First-principles data

Q: What does rev-vdW-DF2//r2SCAN+rVV10 give for the reaction Ga* + F* + CF3COOH(g) → Ga(CF3COO)* + HF(g) at a top Ga atom (originally bonded to 3 F and 2 O) on fluorinated β-Ga₂O₃(010), θ(F) = 11.6 nm⁻² (1.37 nm^2 surface supercell) (remark: not checked against measurements; the surface is metastable, as it has a lower form)?
A: The reaction energy of ligand uptake is -0.82 eV.